Computed values

When RbMg4P2Bi (R-3m) is calculated with PBEsol, the orientationally averaged effective hole mass (harmonic average) is 0.192 m0, the isotropic shear modulus μ (Hill approximation) is 23.33 GPa, the Hill-averaged Young's modulus is 57.54 GPa, the C11 is 76.79 GPa and the C12 is 30.10 GPa.

When Ti4IrAu (P4/mmm) (constrained to the Ti4IrCu lattice) is calculated with HSE06, the electronic DOS in a window of about ±0.2 eV centered on the Fermi energy is 0.302 states/eV per atom.

We ran r2SCAN+SOC on HgCd3S2Te2 (P3m1) and found that its volume is 30.1 Å³/atom.

When Pd2Tl3 (P-3m1) (-0.8% biaxial strain parallel to (10-10)) is calculated with PET-OMat-S (machine-learned potential), the volume is 23.0 Å³/atom.

When PtNi3O6 (R3) (+2% biaxial strain parallel to (0001)) is calculated with AM05, the magnetic moment is 0.00 μ_B/atom.

We ran r²SCAN on RhPtZnCd (Pmmm) and found that its electron-phonon coupling strength λ is 0.130 and its electron mean free path at 300 K is 30.87 nm.

We ran LDA on Zr3NiCu2Al3 (P-62m) and found that its volume is 15.5 Å³/atom.

We ran r2SCAN+rVV10 on Co3Ag2Ni3 (P3m1) and found that its formation enthalpy is 0.18 eV/atom.

When Pt4S3Se2Te3 (P3m1) is calculated with r2SCAN+rVV10, the formation enthalpy is 0.02 eV/atom.

When Cs2HgSe2 (I4/mmm) is calculated with PBEsol (remark: without LO-TO splitting), the highest optical phonon frequency at Γ is 259 cm⁻¹.

When Cu2InGaS4 (I-4) (-0.75% uniaxial strain parallel to [110]) is calculated with PBEsol, the E_strained − E_unstrained is 0.299 meV/atom and the applied uniaxial stress (σ > 0 for tension) is -0.655 GPa.

We ran HSE06 on Rb2CdSnCl6 (R-3) and found that its formation enthalpy is -1.54 eV/atom.